Simulation summary

formula	case	theory	remark	¹⁷O C_Q [MHz]	EFG asymmetry parameter η
amorphous InGaZnO4 of low density (5.53 g/cm³)	O atom (bonded to 1 In, 2 Ga and 1 Zn; 3.73 Å from the defect) at interstitial H (charge -1; as a hydroxyl; nearest metals Zn at 2.4 Å, Zn at 2.5 Å, Zn at 2.6 Å, In at 3.3 Å and Ga at 3.4 Å)	r2SCAN	such values missed their lab check; a learned potential made the glass; it may ionize in a larger cell; metals trap two of the electrons, and in HSE06 such forms are almost never as stable as charge +1; includes a lasting rearrangement of the glass	2.67	0.46